Computed values

Within r2SCAN+rVV10, a surface Ru atom (bonded to H and 9 Ru; 1.2 Å below the adsorbate-free surface's top heavy atom; one of 2 alike) beside intact adsorbed trisilylamine on Ru(0001) slab with an ordered (2×2) overlayer of O adatoms in threefold hcp positions (¼ monolayer) (coverage 0.99 per nm²) (remark: at best metastable, as a reacted form is lower) is found to have a bonded Ru–H distance of 1.81 Å, a shortest Ru–Ru bond length of 2.59 Å and a longest Ru–Ru bond of 2.73 Å.